Within GAM, ZrTiSn (I4/mmm, #139) (remark: doubtful: it includes the strain energy of another functional's geometry) is found to have a formation energy of -0.36 eV atom⁻¹.